Simulation summary

Crystal, Space group, Case, Theory, Result
Li2MgZnN2, R3m, "[11-20], [1-100] shear strain component = +1.5%", DFT-r2SCAN, mean distance to the nearest neighbour 2.086 Å; shortest distance from Zn to its first shell of neighbours 2.097 Å; longest distance from Zn to its first shell of neighbours 2.433 Å
Zr3CuAl3Sn2, P-62m, on the lattice of Zr3CuAl3Ge2, DFT-r2SCAN, mean distance to the nearest neighbour 2.557 Å; mean distance from the Sn site to its 9 nearest neighbours 2.800 Å
Zr3Sc3Ru2Pd4, I4/mmm, "+1.6% biaxial strain in the (110) plane, other dimensions held", DFT-r2SCAN, mean distance to the nearest neighbour 2.858 Å; shortest distance from Sc to its first shell of neighbours 2.843 Å; longest distance from Sc to its first shell of neighbours 3.463 Å
Zr2Mo3Ir, R-3m, +1.5% shear strain between [11-20] and [1-100], DFT-r2SCAN, mean distance to the nearest neighbour 2.759 Å; shortest distance from Zr to its first shell of neighbours 3.032 Å; longest distance from Zr to its first shell of neighbours 3.455 Å